Simulation summary

| Compound | Symmetry | Theory | Result |
|---|---|---|---|
| orthorhombic CsFeNpS3 | Cmcm | r2SCAN+rVV10 | shortest Fe–S distance 2.30 angstrom; shortest Np–S distance 2.75 angstrom; shortest Cs–S distance 3.49 angstrom |
| triclinic Li2O6PaW | P-1 | r2SCAN meta-GGA | shortest W–O distance 1.91 angstrom; shortest Li–O distance 1.96 angstrom; shortest Pa–O distance 2.16 angstrom |
| cubic In3Tm | Pm-3m | r2SCAN meta-GGA | shortest Tm–In distance 3.23 angstrom |
| hexagonal C2InSeZr4 | P-6m2 | r2SCAN meta-GGA | shortest Zr–C distance 2.32 angstrom; shortest Zr–Se distance 2.78 angstrom; shortest Zr–In distance 3.18 angstrom |
| monoclinic AgCsI3K | P21/m | r2SCAN+rVV10 | shortest Ag–I distance 2.84 angstrom; shortest K–I distance 3.42 angstrom; shortest Cs–I distance 3.75 angstrom |
| tetragonal Ca4Ir | I41/amd | r2SCAN meta-GGA | shortest Ca–Ir distance 2.80 angstrom |
| tetragonal BCaNRu | P4/nmm | r2SCAN meta-GGA | shortest B–N distance 1.37 angstrom; shortest Ru–B distance 2.31 angstrom; shortest Ca–N distance 2.41 angstrom |
| tetragonal As2FeRhSr | I-4m2 | r2SCAN meta-GGA | shortest Fe–As distance 2.43 angstrom; shortest Rh–As distance 2.43 angstrom; shortest Sr–As distance 3.34 angstrom |
| MoPt6Cu | P4/mmm | r2SCAN meta-GGA | shortest Mo–Pt distance 2.73 angstrom; Pt–Pt nearest-neighbor distance 2.73 angstrom; shortest Pt–Cu distance 2.77 angstrom |
| hexagonal CuMg3Pt2Y3 | P-62m | r2SCAN meta-GGA | shortest Mg–Cu distance 2.68 angstrom; shortest Mg–Pt distance 2.88 angstrom; shortest Y–Pt distance 2.99 angstrom |
| orthorhombic Au8PdY2 | Immm | r2SCAN meta-GGA | shortest Pd–Au distance 2.61 angstrom; Au–Au nearest-neighbor distance 2.76 angstrom; shortest Y–Au distance 2.94 angstrom |
| Sm2Zn(SO4)2(TeO3)2 | P-1 | r2SCAN meta-GGA | shortest S–O distance 1.47 angstrom; shortest Te–O distance 1.88 angstrom; shortest Zn–O distance 2.03 angstrom; shortest Sm–O distance 2.33 angstrom |
| MgNb5Rh6 | P2/m | r2SCAN meta-GGA | shortest Mg–Rh distance 2.67 angstrom; shortest Nb–Rh distance 2.67 angstrom |
| LaGa4Al2 | Immm | r2SCAN meta-GGA | Ga–Ga nearest-neighbor distance 2.46 angstrom; shortest Ga–Al distance 2.48 angstrom; shortest La–Ga distance 3.26 angstrom |
| orthorhombic C3HgKN3O3 | Pnma | r2SCAN meta-GGA | shortest C–O distance 1.18 angstrom; shortest C–N distance 1.20 angstrom; shortest Hg–N distance 2.12 angstrom; shortest K–O distance 2.78 angstrom |
| trigonal P2SeY3 | P-3m1 | r2SCAN meta-GGA | shortest Y–P distance 2.76 angstrom; shortest Y–Se distance 2.97 angstrom |
| orthorhombic Hf4Ru3Zn | Pmmm | r2SCAN meta-GGA | shortest Hf–Ru distance 2.78 angstrom; shortest Hf–Zn distance 2.81 angstrom |
| monoclinic BaF6LiNi | Cc | r2SCAN+U | shortest Ni–F distance 1.80 angstrom; shortest Li–F distance 1.95 angstrom; shortest Ba–F distance 2.55 angstrom |
| monoclinic FeO6SnW | C2/c | r2SCAN+U | shortest W–O distance 1.90 angstrom; shortest Fe–O distance 2.05 angstrom; shortest Sn–O distance 2.06 angstrom |
| monoclinic Cs2F4KRb | P2/m | r2SCAN meta-GGA | shortest K–F distance 2.75 angstrom; shortest Rb–F distance 2.81 angstrom; shortest Cs–F distance 2.94 angstrom |
| rhombohedral GaIr2Y4 | R-3m | r2SCAN meta-GGA | shortest Y–Ir distance 2.91 angstrom; shortest Y–Ga distance 3.02 angstrom |
| tetragonal AuCa2CoN | P4/mmm | r2SCAN meta-GGA | shortest Co–N distance 1.77 angstrom; shortest Ca–N distance 2.51 angstrom; shortest Ca–Au distance 3.08 angstrom |
| rhombohedral Ba2In2Mg15 | R-3m | r2SCAN meta-GGA | In–In nearest-neighbor distance 3.03 angstrom; Mg–Mg nearest-neighbor distance 3.03 angstrom; shortest Ba–In distance 3.65 angstrom |
| orthorhombic IrMg2Y | Pnma | r2SCAN meta-GGA | shortest Mg–Ir distance 2.74 angstrom; shortest Y–Ir distance 2.85 angstrom |